Computed values

HfO₂(001) (monoclinic, fluorinated, bridging F: 7.6 nm⁻²), C atom (in C6H15O3Si; bonded to 3 H and C; one of 3 alike) of reacted Si(OEt)4 (split into C6H15O3Si (on Hf and O) and C2H5O (on Hf)), adsorbed at a surface density of 0.95 × 10¹⁴ per cm² by PBEsol ΔSCF on r²SCAN+rVV10 geometries (remark: its lab check passed, but had no case like this; one of several forms of this termination; the surface is metastable, as it has a lower form; other products may be lower) => core-level C 1s binding energy (from the vacuum level of the adsorbate-free surface, calibrated to one measured line) 290.75 eV